Simulation summary

Task: estimate the ωB97X-D3(BJ) result for the gas-phase protolysis CuCl + HN(CH3)2 → Cu(N(CH3)2) + HCl.
Answer: length of the new copper–nitrogen bond in the first reaction product 1.83 angstrom, Mayer bond order of the first product's new copper–nitrogen bond 0.94, partial atomic charge (Hirshfeld) on Cu in product 1 0.36 e, d(H–Cl) of the new bond in the second product 1.28 angstrom and Mayer's bond order for the new hydrogen-chlorine bond in the second-listed product 0.99